Simulation summary

Calculations on a surface Cu atom (bonded to H and 9 Cu; level with the adsorbate-free surface's top heavy atom; one of 2 alike) beside the adsorbed product of the step NH2* → NH* + H* (earlier: NH2 is adsorbed alone) on bare Cu(111) (coverage 1.14 per nm²) with PBEsol ΔSCF on r²SCAN+rVV10 geometries (remark: the product may have lower forms) yield a Cu 2p3/2 core-level binding energy relative to EF (calibrated against one experimental peak) of 932.73 eV and a Cu 2p3/2 binding energy shift relative to the substrate peak of -0.08 eV.